Ca₂PbCl₆ (No. 162) by HSE06 with spin-orbit coupling → direct–fundamental bandgap difference ΔE_g in HSE06 with SOC 0.00 eV
TlPb2BiO4 (P4mm) by HSE06 with spin-orbit coupling → direct–fundamental bandgap difference ΔE_g in HSE06 with SOC 0.16 eV, valley splitting at the valence band maximum (HSE06) 20 meV
Tl₂CdAs₂Te₅ (No. 156) by HSE06 with spin-orbit coupling → direct–fundamental bandgap difference ΔE_g in HSE06 with SOC 0.19 eV, valley splitting at the valence band maximum (HSE06) 85 meV